According to r2SCAN, interstitial He at the Si core of the Lomer edge dislocation in CSi (#216) (Burgers vector 1/2⟨110⟩, line along ⟨110⟩, glide plane (001), core structure: 5/7 ring, one defect per 12.3 Å of line) (remark: this method missed its lab check in Si; the crystal between the cell's cores is strongly sheared) has a binding energy to the dislocation in charge state 0 (positive = attractive) of 1.51 eV.